Computed values

Sc₈SbTe₃ in #6 / r²SCAN / scandium 3d density of states at the Fermi energy per eV per scandium atom: 0.90 / antimony 5s density of states at the Fermi energy per eV per antimony atom: 0.004 / antimony 5p density of states at the Fermi energy per eV per antimony atom: 0.040 / tellurium 5s density of states at the Fermi energy per eV per tellurium atom: 0.005 / tellurium 5p density of states at the Fermi energy per eV per tellurium atom: 0.038
Zn₂₃Y₆ in #225 / r²SCAN / yttrium 4d density of states at the Fermi energy per eV per yttrium atom: 0.76 / zinc 3d density of states at the Fermi energy per eV per zinc atom: 0.007
Mg13In16 in I-43m / r²SCAN / indium 5s density of states at the Fermi energy per eV per indium atom: 0.11 / indium 5p density of states at the Fermi energy per eV per indium atom: 0.33
Al₂Au₄CuSr in #166 / r²SCAN / strontium 4d density of states at the Fermi energy per eV per strontium atom: 0.48 / copper 3d density of states at the Fermi energy per eV per copper atom: 0.088 / gold 5d density of states at the Fermi energy per eV per gold atom: 0.094 / aluminum 3p density of states at the Fermi energy per eV per aluminum atom: 0.43
CuCa₂ in #62 / r2SCAN+rVV10 / calcium 3d density of states at the Fermi energy per eV per calcium atom: 0.55 / copper 3d density of states at the Fermi energy per eV per copper atom: 0.051
Pt₂FeZr in #123 / r²SCAN / zirconium 4d density of states at the Fermi energy per eV per zirconium atom: 0.30 / iron 3d density of states at the Fermi energy per eV per iron atom: 0.61 / platinum 5d density of states at the Fermi energy per eV per platinum atom: 0.17
NiHo₅Sb₂ in #62 / r2SCAN+rVV10 / holmium 5d density of states at the Fermi energy per eV per holmium atom: 0.59 / nickel 3d density of states at the Fermi energy per eV per nickel atom: 0.24 / antimony 5s density of states at the Fermi energy per eV per antimony atom: 0.008 / antimony 5p density of states at the Fermi energy per eV per antimony atom: 0.078
CoMgLa in #63 / r²SCAN / lanthanum 5d density of states at the Fermi energy per eV per lanthanum atom: 0.48 / lanthanum 4f density of states at the Fermi energy per eV per lanthanum atom: 0.058 / cobalt 3d density of states at the Fermi energy per eV per cobalt atom: 0.29
Mn₂Ca₂Si₂C in #139 / r2SCAN+rVV10 / calcium 3d density of states at the Fermi energy per eV per calcium atom: 0.26 / manganese 3d density of states at the Fermi energy per eV per manganese atom: 0.47 / silicon 3p density of states at the Fermi energy per eV per silicon atom: 0.18 / carbon 2p density of states at the Fermi energy per eV per carbon atom: 0.17
francium phosphide in #194 / r2SCAN+rVV10 / phosphorus 3p density of states at the Fermi energy per eV per phosphorus atom: 0.49
CoFeHf₄P₂ in #6 / r²SCAN / hafnium 5d density of states at the Fermi energy per eV per hafnium atom: 0.49 / iron 3d density of states at the Fermi energy per eV per iron atom: 0.54 / cobalt 3d density of states at the Fermi energy per eV per cobalt atom: 0.58 / phosphorus 3p density of states at the Fermi energy per eV per phosphorus atom: 0.11
ZnNiPr in #189 / r²SCAN / praseodymium 5d density of states at the Fermi energy per eV per praseodymium atom: 0.89 / nickel 3d density of states at the Fermi energy per eV per nickel atom: 0.43 / zinc 3d density of states at the Fermi energy per eV per zinc atom: 0.009
Ru₂CaB₂ in #139 / r²SCAN / calcium 3d density of states at the Fermi energy per eV per calcium atom: 0.18 / ruthenium 4d density of states at the Fermi energy per eV per ruthenium atom: 0.62 / boron 2p density of states at the Fermi energy per eV per boron atom: 0.098
La₄CBiSb in #63 / r2SCAN+rVV10 / lanthanum 5d density of states at the Fermi energy per eV per lanthanum atom: 0.75 / lanthanum 4f density of states at the Fermi energy per eV per lanthanum atom: 0.083 / carbon 2p density of states at the Fermi energy per eV per carbon atom: 0.13 / bismuth 6s density of states at the Fermi energy per eV per bismuth atom: 0.004 / bismuth 6p density of states at the Fermi energy per eV per bismuth atom: 0.089 / antimony 5s density of states at the Fermi energy per eV per antimony atom: 0.005
ScRuSb2 in P4/nmm / r²SCAN / scandium 3d density of states at the Fermi energy per eV per scandium atom: 0.46 / ruthenium 4d density of states at the Fermi energy per eV per ruthenium atom: 0.38 / antimony 5s density of states at the Fermi energy per eV per antimony atom: 0.025 / antimony 5p density of states at the Fermi energy per eV per antimony atom: 0.24
AgRh₂Zr₂ in #127 / r²SCAN / zirconium 4d density of states at the Fermi energy per eV per zirconium atom: 0.90 / rhodium 4d density of states at the Fermi energy per eV per rhodium atom: 0.30 / silver 4d density of states at the Fermi energy per eV per silver atom: 0.040
Rh6AuZn5 in Immm / r²SCAN / rhodium 4d density of states at the Fermi energy per eV per rhodium atom: 1.24 / gold 5d density of states at the Fermi energy per eV per gold atom: 0.67 / zinc 3d density of states at the Fermi energy per eV per zinc atom: 0.023
SrLa5Au6 in Cmmm / r²SCAN / strontium 4d density of states at the Fermi energy per eV per strontium atom: 0.54 / lanthanum 5d density of states at the Fermi energy per eV per lanthanum atom: 0.95 / lanthanum 4f density of states at the Fermi energy per eV per lanthanum atom: 0.14 / gold 5d density of states at the Fermi energy per eV per gold atom: 0.097
W₅Ta₄Ti in #123 / r²SCAN / titanium 3d density of states at the Fermi energy per eV per titanium atom: 1.15 / tantalum 5d density of states at the Fermi energy per eV per tantalum atom: 0.55 / tungsten 5d density of states at the Fermi energy per eV per tungsten atom: 0.94
Ir₄TiMg₃ in #123 / r²SCAN / titanium 3d density of states at the Fermi energy per eV per titanium atom: 0.41 / iridium 5d density of states at the Fermi energy per eV per iridium atom: 0.32
Ga₆Hf₁₀C in #162 / r²SCAN / hafnium 5d density of states at the Fermi energy per eV per hafnium atom: 0.91 / gallium 4s density of states at the Fermi energy per eV per gallium atom: 0.008 / gallium 4p density of states at the Fermi energy per eV per gallium atom: 0.16 / carbon 2p density of states at the Fermi energy per eV per carbon atom: 0.13
SnPdRhSrSb in #129 / r²SCAN / strontium 4d density of states at the Fermi energy per eV per strontium atom: 0.38 / rhodium 4d density of states at the Fermi energy per eV per rhodium atom: 0.69 / palladium 4d density of states at the Fermi energy per eV per palladium atom: 0.16 / tin 5s density of states at the Fermi energy per eV per tin atom: 0.064 / tin 5p density of states at the Fermi energy per eV per tin atom: 0.34 / antimony 5s density of states at the Fermi energy per eV per antimony atom: 0.023
BiLa₄As₃ in #47 / r2SCAN+rVV10 / lanthanum 5d density of states at the Fermi energy per eV per lanthanum atom: 0.032 / lanthanum 4f density of states at the Fermi energy per eV per lanthanum atom: 0.011 / bismuth 6s density of states at the Fermi energy per eV per bismuth atom: 0.00 / bismuth 6p density of states at the Fermi energy per eV per bismuth atom: 0.077 / arsenic 4s density of states at the Fermi energy per eV per arsenic atom: 0.00 / arsenic 4p density of states at the Fermi energy per eV per arsenic atom: 0.033
VPd12Au3 in P4/mmm / r²SCAN / vanadium 3d density of states at the Fermi energy per eV per vanadium atom: 1.68 / palladium 4d density of states at the Fermi energy per eV per palladium atom: 1.21 / gold 5d density of states at the Fermi energy per eV per gold atom: 0.28